Calculated properties

defect chalcopyrite CdGa2Te4 | r2SCAN meta-GGA | hole effective mass (harmonic mean over directions) 0.263 m_e
PbGeO3 (space group #155) | r²SCAN+rVV10 | hole effective mass (harmonic mean over directions) 0.724 m_e
K2Zn6O7 (space group #136), +1.5% isotropic strain within the (100) plane | r2SCAN meta-GGA (remark: doubtful) | hole effective mass (harmonic mean over directions) 1.450 m_e
ordered Hf0.25Ti0.75O2 (space group #21), uniaxial [100] strain of +0.75% | DFT (PBEsol) (remark: doubtful) | hole effective mass (harmonic mean over directions) 2.375 m_e
WMoO6 (space group Pm), +1.5% biaxial strain in the (001) plane | revPBE (remark: doubtful) | hole effective mass (harmonic mean over directions) 1.816 m_e
CsKMgSe2 (space group #115) | PBEsol+SOC (remark: doubtful) | hole effective mass (harmonic mean over directions) 1.300 m_e
MgGeO3 (space group I4/mcm), at 5 GPa | DFT-LDA (remark: doubtful) | hole effective mass (harmonic mean over directions) 2.101 m_e
zinc blende GaP (space group #216) | RPBE+D3 | hole effective mass (harmonic mean over directions) 0.207 m_e; vs measured: hole mass = 0.6 m_e (cubic)
ScPb2NbO6 (space group #38) | DFT (PBEsol) | hole effective mass (harmonic mean over directions) 0.569 m_e | arithmetic mean of the Voigt and Reuss shear moduli 49.17 GPa | Hill Young's modulus EH 128.2 GPa | Voigt-Reuss-Hill Poisson ratio ν_VRH 0.304 | speed of sound (longitudinal, polycrystalline) 4.719 km s⁻¹
Pb3SnTi2O9 (space group #8), uniaxial [010] strain of +1% | DFT-LDA (remark: doubtful: the cell may not be fully relaxed) | hole effective mass (harmonic mean over directions) 0.594 m_e | energy difference ΔE with respect to the unstrained lattice 0.873 meV per atom | uniaxial tensile stress (negative in compression) 2.280 GPa
MgTiSe3 (space group P4mm) | LDA+U (remark: doubtful) | hole effective mass (harmonic mean over directions) 0.706 m_e
6H-SiC (space group #186), under biaxial strain of +2% in the (10-10) plane, other dimensions fixed | DFT (PBE) | hole effective mass (harmonic mean over directions) 0.625 m_e | energy difference ΔE with respect to the unstrained lattice 13.70 meV per atom | mean in-plane normal stress in the tension-positive convention 10.30 GPa; vs measured: unstrained SiC (6H, P63mc): hole mass = 1 m_e
Ba2PbTiO6 (space group #25), uniaxial [100] strain of -1.2% | revTPSS (remark: doubtful) | hole effective mass (harmonic mean over directions) 2.104 m_e
ordered AlP0.25As0.75 (space group #38), in the Ga4PAs3 lattice | DFT (PBE) | hole effective mass (harmonic mean over directions) 0.247 m_e
ordered Mg0.25Zn0.75S (space group #25) | DFT (PBE) | hole effective mass (harmonic mean over directions) 0.436 m_e
LaScTa2O8 (space group #8), uniaxial [100] strain of +2% | DFT (PBEsol) (remark: doubtful) | hole effective mass (harmonic mean over directions) 5.162 m_e
MgHgBr4 (space group P-4m2) | PBE+D3(BJ) | hole effective mass (harmonic mean over directions) 1.127 m_e
Zn3CdSn2O8 (space group #6), -3.6% axial strain along [001] at fixed cross-section | DFT (PBEsol) (remark: doubtful) | hole effective mass (harmonic mean over directions) 1.543 m_e | energy difference ΔE with respect to the unstrained lattice 8.861 meV per atom
InGa2AlO6 (space group R3), +0.75% biaxial strain in the (0001) plane | DFT (PBE) (remark: doubtful: the k-points may have missed a band edge, or a crossing of bands) | hole effective mass (harmonic mean over directions) 1.892 m_e
β-Ge3N4 (space group #176), -1.2% isotropic strain within the (0001) plane | PW91 | hole effective mass (harmonic mean over directions) 1.903 m_e
PbSO4 (space group #31) | DFT (PBE) (remark: doubtful) | hole effective mass (harmonic mean over directions) 0.812 m_e
WMo3S3Se5 (space group #156), shear strain of +1.5% between the [0001] and [1-100] directions | PBE+D3(BJ) (remark: doubtful: the gap is so narrow that the bands may be inverted) | hole effective mass (harmonic mean over directions) 1.143 m_e
NaBiSn2O6 (space group P4/mmm) | WC (remark: doubtful) | hole effective mass (harmonic mean over directions) 1.652 m_e
GeSiN2O (space group #8), uniaxial [010] strain of +1% | DFT (PBE) (remark: doubtful) | hole effective mass (harmonic mean over directions) 2.574 m_e